formula & case & method & remark & result \\
\hline
short-circuited Pd/o-ZrO$_2$/Pd heterostructure (polar Pca2_1 phase, all layers (111)-oriented) & sharp-interface monodomain model, 6 cation planes, fcc Pd strained to the film's in-plane cell, cubic fluorite reference for P & r²SCAN+rVV10 & not checked against measurements & out-of-plane polarisation at the film centre normalised to the bulk value 95 % \\
non-crystalline Ga-Zn oxide of metal composition Ga:Zn = 1:2 & Ga atom (bonded to 6 O; 3.99 Å from the defect) at an O vacancy holding one H (charge +1; as H on metal; the missing O was bonded to 2 Ga and 1 Zn; nearest metals Zn at 1.9 Å, Ga at 2.0 Å, Ga at 2.4 Å, Zn at 3.2 Å and Ga at 3.3 Å) & LAK on r²SCAN geometries & such values missed their lab check; a learned potential made the glass & ⁷¹Ga quadrupolar coupling constant C_Q -19.7 MHz \\